PBE run on TaWS3Se, ultrathin sheet, uniaxial strain of +1% in the sheet plane, transverse to the shortest primitive vector finished: D(E) averaged from about 0.2 eV below to about 0.2 eV above E_F = 0.479 states/eV per atom, total energy per atom referenced to zero strain = 1.019 meV atom⁻¹, σ_2D (uniaxial, tensile positive) = 1.101 N/m
rVV10 run on Bi2InSbTe6 (R3m) finished: volume per atom = 34.9 Å³/atom
PBE+D3(BJ) run on CuAu-ordered InGaSb2 (P-4m2), +0.5% biaxial strain in the (001) plane finished: wavenumber of the lowest-lying optical phonon at the Brillouin zone centre (negative if imaginary) = 38.83 1/cm
PBE run on ScSn3Si4 (Pm-3m) finished: D(E) averaged from about 0.2 eV below to about 0.2 eV above E_F = 0.612 states/eV per atom
rev-vdW-DF2 run on Zr2NP (R-3m) finished: volume per atom = 15.1 Å³/atom
PBE run on LaYTaNbO8 (P2) finished: volume per atom = 13.3 Å³/atom
r2SCAN run on LiBaLuTeO6 (F-43m) finished: orientationally averaged effective hole mass (harmonic average) = 1.085 m_0
PET-OMat-S (machine-learned potential) run on Cu6PtGa (P4/mmm) finished: c44 = 68.31 GPa